Calculated properties

Compound & System & Functional & Remark & Fermi level, counted upwards from the conduction band minimum, at which the ion takes two electrons and parts into a neutral O vacancy and a distant ion (charge +1) [eV] \\
\hline
Cl on O's site in amorphous InGaZnO4 of low density (5.53 g/cm³) & at an O site originally bonded to Ga at 1.87 Å, In at 2.11 Å, In at 2.24 Å, In at 2.42 Å & HISS & a learned potential made the glass; not checked against measurements; one site in one model; includes a lasting rearrangement of the glass & -0.06 \\